First-principles data

| Formula | Space group | Method | Result |
|---|---|---|---|
| orthorhombic PtTiGeSi | Pmn2₁ | MS2 | mean density of states in a window of roughly ±0.2 eV centred on EF 0.453 states/eV per atom |
| Sc4TiTe3 | Pm-3m | GAM | mean density of states in a window of roughly ±0.2 eV centred on EF 0.953 states/eV per atom; near-EF spin polarization 50.52 % |